1. L12-ordered Fe3Pt, point defect Li_Fe, substituted fraction x = 1/24: HSE06 hybrid DFT (remark: doubtful: the cells may differ in a second way, such as a distortion that only some of them made, so their differences needn't come from the stated change) density of states within about 0.4 eV of the Fermi level 0.351 states/eV per atom, spin polarisation near the Fermi level -48.35 %
2. rhombohedral MoAl5 (space group No. 167), point defect W_Mo, substituted fraction x = 1/8: r2SCAN meta-GGA density of states within about 0.4 eV of the Fermi level 0.243 states/eV per atom
3. hexagonal HfMoN2 (space group No. 187), neutral point defect Mo_Hf, simulation box of 32 atoms: DFT-LDA density of states within about 0.4 eV of the Fermi level 0.484 states/eV per atom
4. cubic Ti3Se (space group No. 223): SG4 density of states within about 0.4 eV of the Fermi level 1.290 states/eV per atom
5. Ba2PtPdGa6 (space group R-3m), Cd substituting for Ga, 1 in 18: r2SCAN meta-GGA density of states within about 0.4 eV of the Fermi level 0.288 states/eV per atom
6. rhombohedral Ta2CrFe3 (space group No. 166), neutral point defect Ta_Cr, simulation box of 24 atoms: DFT-LDA density of states within about 0.4 eV of the Fermi level 1.389 states/eV per atom, spin polarisation near the Fermi level -12.37 %, net spin moment of the cell 8.555 μB, largest spin moment on one atom 0.914 μB
7. tetragonal Ni9ZnGa2 (space group No. 123), point defect Co_Ni (site 3 of 4), substituted fraction x = 1/36: GGA-PBEsol density of states within about 0.4 eV of the Fermi level 1.102 states/eV per atom, spin polarisation near the Fermi level -31.36 %, net spin moment of the cell 11.89 μB, largest spin moment on one atom 1.410 μB
8. hexagonal LaNi4Cu (space group No. 187): r²SCAN+rVV10 density of states within about 0.4 eV of the Fermi level 0.770 states/eV per atom, spin polarisation near the Fermi level -43.18 %, largest spin moment on one atom 0.337 μB